Computed values

r2SCAN+rVV10 run on amorphous SiBCN containing 8 atomic percent hydrogen (modeled as Si28B24N54C8H10), reaction B-N + NH3 → B-NH2 + H-N of one molecule with one B-N bond, at one 1.46 Å bond picked for a low transition state, with the attacked B bonded to 1 N and 2 C, and the leaving N to 1 B and 2 Si at angles of 98° and 130° to the bond, in the product (remark: the glass is a bond-switching model; the attacked bond doesn't fully break) finished: Bader charge of the attacked B = 1.93 e, Bader charge of the leaving N = -2.04 e, Bader charge of the molecule's N = -1.63 e, Bader charge of the transferred H = 0.49 e
r2SCAN+rVV10 run on borophosphosilicate glass with a 3:2:14 molar ratio of boron to phosphorus to silicon (model composition Si28B6P4O75), reaction B-O + H2O → B-OH + H-O of one molecule with one B-O bond, in the product formed at one bond taken as typical, 1.38 Å long, attacked B 3-fold coordinated by O, leaving O attached to 1 B and 1 P at 142° from the bond (remark: the glass is a bond-switching model) finished: Bader charge of the attacked B = 2.42 e, Bader charge of the leaving O = -1.44 e, Bader charge of the molecule's O = -1.44 e, Bader charge of the transferred H = 0.68 e
r2SCAN+rVV10 run on sp²-bonded a-BN, reaction B-N + HF → B-F + H-N of one molecule with one B-N bond, final state of the reaction at one typical site: 1.44 Å bond, attacked B with 3 N neighbors, leaving N with 3 B neighbors, angles to the bond 104° and 120° (remark: the glass is a bond-switching model; the molecule falls apart with no barrier) finished: Bader charge of the attacked B = 2.32 e, Bader charge of the leaving N = -1.89 e, Bader charge of the molecule's F = -0.88 e, Bader charge of the transferred H = 0.41 e
r2SCAN+rVV10 run on borosilicate glass with four B to 15 Si (modelled as Si30B8O72), reaction B-O + H2O → B-OH + H-O of one molecule with one B-O bond, at one 1.37 Å bond picked for a low product, with the attacked B bonded to 3 O, and the leaving O to 2 B at an angle of 130° to the bond, before the molecule comes (remark: the glass is a bond-switching model) finished: Bader charge of the attacked B = 2.44 e, Bader charge of the leaving O = -1.63 e